crystal; symmetry; case; functional; remark; result
zincblende gallium phosphide; F-43m, no. 216; rhodium substituting for gallium (Rh_Ga), charge +2, atom: P with 1 Rh at 2.27 Å and 3 Ga at 2.42 to 2.43 Å, 2.3 Å from the defect; r²SCAN ΔSCF; "such values missed their lab check, which had only other elements; one k-point can split like atoms by about 0.3 eV; less sure, as charge may have moved towards the hole"; "P 2p core-level shift relative to the perfect crystal 0.92 eV; final-state term of the P 2p CLS (referenced to the defect-free bulk) -0.32 eV"
thermal atomic layer deposition of rhodium on Rh(100) using CpRh(C2H4)2 followed by O3 and then H2; -; doses: 10 Pa for 2 s then 100 Pa for 10 s then 100 Pa for 10 s, with 5 s purges; a mean-field microkinetic model on RPBE//rev-vdW-DF2 (worse than guessing on published processes); "this model missed its lab check; the precursor already loosens a ligand as it lands; the model has no sink for the precursor's carbon, so any that stays limits growth; saturation is unsure, as dense layers rebuild the surface; self-limited growth"; "net areal density of Rh atoms added per cycle at 200 °C 2.2 atoms/nm²; net areal density of Rh atoms added per cycle at 300 °C 1.5 atoms/nm²"
surface step Ti(CH3)Cl3* + SiCl3* → Ti(CH3)Cl2* + SiCl4* at the (131) surface of C54-phase TiSi2 with mixed Si/Ti termination (axes a < b < c); -; -; optB88-vdW//rev-vdW-DF2; this method puts whole depositions too far uphill; reaction energy with each species adsorbed separately 1.55 eV
reaction Ni(iPr-dad)2* → Ni(iPr-dad)* + iPr-dad* on Ni/Si-terminated NiSi(111) precovered with 3.9 Cl per nm²; -; 1.54 nm² cell, iPr-dad: 1,4-diisopropyl-1,4-diazabutadiene; rev-vdW-DF2; the search may have missed a lower arrangement of the layer; "TS Ni···N distance (bond cleavage) 2.91 angstrom; imaginary frequency of the transition state (magnitude, rigid slab) 91 1/cm; net QTAIM charge on the adsorbate in the transition state 0.76 e; ZPE correction to E_a,fwd -0.08 eV"
amorphous In2O3; -; "In atom (bonded to 6 O; 3.37 Å from the defect) at interstitial H (charge +1; as a hydroxyl; nearest metals In at 2.5 Å, In at 2.6 Å, In at 2.6 Å, In at 3.0 Å and In at 3.4 Å)"; HSE06 on r²SCAN geometries; "such values missed their lab check, which had only other elements; a learned potential made the glass; the sign means little, as η is near 1"; ¹¹⁵In nuclear quadrupole coupling constant (C_Q) 132 MHz
free-standing (100) slab of polar orthorhombic (Pca21) Hf0.5Zr0.5O2 with 6 cation layers; -; polar axis c, Hf and Zr in alternate planes, 1×2 cell, bare, doped with 1 La for Hf and 1 F for O per 51 Å² cell, dopants in the second cation layer at the face with the lower vacuum level before doping; one-shot HSE06 on r²SCAN+rVV10 orbitals and geometries; "not checked against measurements; the k-mesh can miss a band edge"; "IE on the side of the slab with the higher vacuum level before doping 8.36 eV; E_vac − E_VBM at the face with the lower vacuum level before doping 8.75 eV; EA of the face with the higher vacuum level before doping 2.98 eV; χ at the face whose vacuum level was lower before doping 3.38 eV; calculated E_g (counting any surface states) 5.38 eV"
monoclinic HfO2; P21/c; Os on Hf's site, charge +3, spin 1/2, about C1 symmetry, nucleus: Os with 7 O at 1.83 to 2.16 Å, part of the defect and with the most spin; hybrid DFT (HSE06); "transition-metal guests' couplings missed their lab check; much of the isotropic part may be the PAW potential's error; the PAW potential made test molecules' isotropic parts too large; the orbital term is left out, and may be large; the isotropic part lacks core polarization; in a test radical the isotropic part was over 25% off the all-electron value"; "principal ¹⁸⁹Os hyperfine coupling constant (smallest in magnitude) -138 MHz; principal Os-189 HFCC of intermediate magnitude -351 MHz; largest-magnitude principal value of the ¹⁸⁹Os hyperfine tensor -403 MHz"
one sulfur atom introduced into the amorphous TaN structure; -; mean over cells; DFT (r2SCAN); "not checked against measurements; the glass itself settled at a site, which makes this unsure; a most stable site has a host atom moved to another place, and a lower one may have been missed; a cell of the glass isn't fully settled; a learned potential made the glass"; zero-point correction to the solution energy at the most stable site (from triplet S2 gas) 0.04 eV
Al on Si's site near the interface of pseudomorphic Si0.75Ge0.25 on Si(001); -; 2.0 Å into the Si from interface 1, at a site bonded to 4 Si, Fermi level at the VBM of Si0.75Ge0.25, against fcc Al and Si; HISS; "one site in one model; a hybrid's energy for a metal is a doubtful reference; not checked against measurements"; ΔH_f (q = -1) 1.23 eV
wurtzite gallium nitride; P63mc, no. 186; nitrogen vacancy paired with sulfur substituting for nitrogen (V_N–S_N), in its lowest form at each charge; DD-r²SCAN; "the pair may not be bound; not checked against measurements"; "lowest principal value of the elastic dipole tensor for q = +2, E_F = E_VBM (positive = expansive) 13.4 eV; elastic dipole tensor, middle principal component, q = +2, E_F at VBM, positive if the defect expands the lattice 15.9 eV; most positive principal value of the elastic dipole tensor for charge state +2, Fermi level pinned at the VBM (positive for an expansive defect) 18.9 eV"
P21/c-phase Hf0.5Zr0.5O2 with 6.25% of cation sites La, 3.12% of cation sites Ce and 1.56% of O sites vacant to compensate charge; -; stress-free, one quasi-random Zr15Hf14La2CeO63 cell; DFT (PBEsol); not checked against measurements; energy referenced to the polar Pca21 structure -23.2 meV per formula unit
SiHI2 adsorbed on Si-terminated NbSi2(10-12) precovered with 3.9 N(CH3)2 per nm²; -; 1.53 nm² cell; RPBE//rev-vdW-DF2; "the same calculation in rev-vdW-DF2 missed its lab check on clean surfaces; the surface itself rearranges; a bond is so stretched that an adsorbate may be little more than its pieces; the layer rearranges into a higher form than its reference, and a lower one may exist; an adsorbed state may be short-lived"; "formation energy (gas-phase references: HI, SiH4, H2) 0.05 eV; weakening of adsorption relative to the clean surface (positive if weaker) 1.55 eV"
unpassivated TiC(100) surface; -; etch step CCl4(g) → CCl3 (on 2 Ti) + Cl (on 1 Ti), where the CCl3 is held only through its Cl, with no bond from its C to the surface (CCl4 breaking its C-Cl bond), 1.21 nm² cell; rev-vdW-DF2//r²SCAN+rVV10; not checked against measurements; "adsorption energy of the unreacted molecule (negative = exothermic) -0.63 eV; E(product) − E(separated reactants) -0.30 eV; energy of reaction ΔE_r for the same dissociation to the most energetically favorable product found (referenced to separated reactants, bonding not necessarily as written) -0.83 eV"
pristine molybdenum (110) substrate; -; "C atom (bonded to H and 2 C, and to 3 Mo of the surface; one of 2 alike) of intact adsorbed NiCp2, coverage 0.89 per nm²"; r²SCAN ΔSCF on r²SCAN+rVV10 geometries; "its lab check passed, but had no case like this; partly dissociated, with a bond stretched by over 18%; at best metastable, as a reacted form is lower"; binding energy of the C 1s photoemission line (zero at the Fermi level, calibrated using one measured line) 284.44 eV
ordered In0.25Al0.75P; P-43m, no. 215; potassium substituting for aluminum (K_Al), an ordered alloy; DFT (r2SCAN); this charge state isn't settled; "nearest-neighbour K–P distance, charge state +1 2.84 angstrom; K dopant offset from the lattice site at q = +1 0.71 angstrom; nearest-neighbour K–P distance, charge state 0 2.84 angstrom; K dopant offset from the lattice site at q = 0 0.65 angstrom; nearest-neighbour K–P distance, charge state -1 2.79 angstrom; K dopant offset from the lattice site at q = -1 0.51 angstrom"
rutile SnO2 with 0.8 substitutions per nm² (2 F for one O) on its originally clean (110) facet; -; reaction O(surface) + 2 HF(g) → 2 F(surface) + H2O(g), 1.29 nm² cell; RPA@PBEsol//r²SCAN+rVV10; "not checked against measurements; sensitive to the slab's thickness"; mean ΔE_rxn from zero up to this coverage -1.86 eV
α-cristobalite SiO2(101) surface with 4.9 single silanol groups per nm²; -; "band of the rock of CH3 bonded to C (mixed with the wag of CH2 bonded to C and Zn; C-C stretch of CH3 bonded to C; the lower in wavenumber of 2 such; one mode per cell) at the reacting site after the step O-SiMe3* + ZnEt2 → O-ZnEt* + SiMe3Et (earlier: SiMe3(NMe2) binds at O-H and loses NMe2 as HNMe2), 1.6 nm² cell"; rev-vdW-DF2; "not checked against measurements; the product may have lower forms"; out-of-plane IR intensity per cell 1.4 km/mol
an NbOI2-type monolayer of NbOF2; -; relaxed from a polar start; DFT (PBEsol); "the same calculation in r2SCAN+rVV10 missed its lab check; another form is lower than the polar one"; polar metal displacement d_M along the metal–oxygen chain 0.085 angstrom
adsorbed Mn cluster of size n = 2 on Ir(111); -; lowest flat-lying form; r²SCAN+rVV10; -; "shortest Mn-Mn distance in the cluster 2.94 angstrom; shortest distance to a surface Ir atom 2.51 angstrom; net Bader charge of the cluster 1.44 e; m_s of the cluster (Hirshfeld, net) 0.0 Bohr magnetons; adhesion energy relative to the free cluster frozen in its supported geometry (positive = bound) 7.44 eV"
perovskite-phase LaLuO3; -; (110) film at -2% biaxial strain, space group Pnma, pseudocubic axes a ≤ b; DFT (PBEsol); "the same calculation in r2SCAN+rVV10 missed its lab check; r2SCAN+rVV10 missed a lab check of how strain shifts anatase's soft mode"; "soft-mode frequency (E ∥ a) 133 1/cm; wavenumber of the soft transverse optical phonon polarised along b 133 1/cm; ω_soft (E ∥ c) 89 1/cm; fractional soft-mode contribution to ε_ion along a 0.18; Δε_soft/ε_ion along b 0.18; ratio of the soft-mode dielectric strength to the ionic permittivity along c 0.35"
wet-etch step in which aqueous OH⁻ breaks the Al-N bond of the AlN cluster model Al(OH)F(H2O)-NHAl(OH)2(H2O); -; 3 further explicit waters, etchant at 1 mol/L, hydrolysis; LC-ωPBE-D3(BJ)/SMD//B3LYP-D4; "this method missed its lab check; the change with temperature is unreliable; the metal has fewer neighbors than in many solids, so may react far more easily than its film; the metal may hold too few waters; ωB97M-V's barriers on metals are below measured ones; forms with a further bridge, which can be much lower, were left out"; lg(k/s⁻¹) per bond from Eyring theory at 80 °C and c(etchant) = 1 mol/L 5.3
an O vacancy near the interface of amorphous SiO2 on monolayer MoS2; -; 3.5 Å into the amorphous SiO2 from interface 2, at a site bonded to 2 Si; HSE06+D3(BJ); "one site in one model; includes a wider rearrangement of the stack; not converged with the cell's size; this method missed its lab check; includes rebonding"; 1D configuration coordinate offset ΔQ, charge states +2/0 18.2 amu^½ Å
O vacancy in the near-interface region of amorphous Al2O3 on a single MoS2 layer; -; 4.8 Å into the amorphous Al2O3 from interface 2, at a site bonded to 3 Al; HISS; "one site in one model; one charge is only metastable; a lower structure may be missing; the same calculation in HSE06 missed its lab check"; Fermi level at the +2/+1 charge-state crossover, relative to the monolayer MoS2 VBM 3.32 eV
gas-phase ligand-exchange TS for SnCl2 + SiH2I2 → SnClI + SiH2ClI; -; singlet path; ωB97X-D3(BJ); -; "imaginary frequency magnitude 132 1/cm; sum of Hirshfeld charges on the atoms of the first reactant 0.01 e"
gaseous GaMe2(NH2); -; name: amidodimethylgallium; binary-encounter-Bethe (BEB) theory on G0W0 levels//ωB97X-D3(BJ); not checked against measurements; "ionization rate constant K_iz for Maxwellian electrons at T_e = 2 eV 3.4e-16 m³/s; ionization rate constant K_iz for Maxwellian electrons at T_e = 3 eV 2.7e-15 m³/s; ionization rate constant K_iz for Maxwellian electrons at T_e = 5 eV 1.7e-14 m³/s; ionization rate constant K_iz for Maxwellian electrons at T_e = 10 eV 8.8e-14 m³/s"
amorphous hydrogenated silicon carbide (a-SiC:H) containing 42 at.% hydrogen (Si40C44H60 model); -; reaction Si-Si + CH3OH → Si-OCH3 + H-Si of one molecule with one Si-Si bond, at the bond with the lowest transition state found; PBE0-D3(BJ) on r²SCAN+rVV10 geometries; "barely checked against measurements; the glass is a bond-switching model; probably about 0.2 eV too low, to judge by coupled cluster on molecules"; activation energy relative to the molecule's lowest-energy state next to the bond 1.75 eV
As_Ga centre near the interface of HfO2-capped GaAs(110); -; 7.1 Å into the GaAs from interface 2, the lower (110) face of GaAs against HfO2, at a site bonded to 4 As; HISS; "one site in one model; a metastable level in HSE06; the same calculation in HSE06 missed its lab check"; defect transition level (-1/-2) above E_V of GaAs 1.58 eV
ordered Hf0.5Zr0.5O2; Pc, no. 7; tungsten substituting for hafnium paired with fluorine substituting for oxygen (W_Hf–F_O), polar orthorhombic phase, Hf and Zr in alternate (001) planes, charge -1, spin 1, on the O site with 2 Hf and 1 Zr at a mean 2.11 Å, about C1 symmetry, nucleus: Zr with 7 O at 2.07 to 2.34 Å and 1 W at 2.81 Å, 2.81 Å from the atom with the most spin; hybrid DFT (HSE06); -; "net spin within the atom's Voronoi cell -0.094 electrons; spin-up minus spin-down s occupation in the atom's PAW sphere -0.011 electrons; p contribution to the site's PAW-sphere spin magnetisation -0.001 electrons; d-orbital spin population in the atom's PAW sphere -0.069 electrons"
interstitially incorporated Mn in amorphous HfSiO4; -; charge 0, mean over cells; r²SCAN+rVV10 on r²SCAN geometries; "not checked against measurements; a learned potential made the glass; a lower path may be missing"; E_m for migration 10 Å away from the lowest-energy site 1.97 eV
reaction Ru(CH3)Cp(CO)2* → Ru(CH3)Cp(CO)* + CO* on Ru(0001) precovered with 6.3 CH3 per nm²; -; 1.59 nm² cell; r²SCAN+rVV10//rev-vdW-DF2; "the same calculation in rev-vdW-DF2 missed its lab check on clean surfaces' barriers; the layer rearranges into a higher form than its reference, and a lower one may exist; the search may have missed a lower arrangement of the layer; any barrier to entering the layer is left out"; E_a,app (from the gas-phase reactant) -1.29 eV
CoH(PF3)4/Si-terminated CoSi2(111) with an Cl precoverage of 5.4 nm⁻²; -; 1.49 nm² cell; optB88-vdW//rev-vdW-DF2; the same calculation in rev-vdW-DF2 missed its lab check on clean surfaces; "E_ads (negative if bound) -1.02 eV; weakening of adsorption relative to the clean surface (positive if weaker) -0.28 eV"
a-InZnO (In:Zn = 1:3); -; O atom (neighbours Zn at 1.97 Å (which has 4 O), Zn at 2.02 Å (4 O), Zn at 2.04 Å (4 O), In at 2.22 Å (6 O)), defect-free, quenched sample 5; HSE06 ΔSCF on r²SCAN geometries; "not checked against measurements; a learned potential made the glass"; oxygen 1s core-level binding energy minus its mean value in the film without defects 0.37 eV